When ordered KCuSe0.5S0.5 [C2/m] is calculated with r2SCAN0 (remark: doubtful: it includes the strain energy of another functional's geometry), the E_mix (ref. KCuSe and KCuS, both P63/mmc) is 2.634 meV per atom.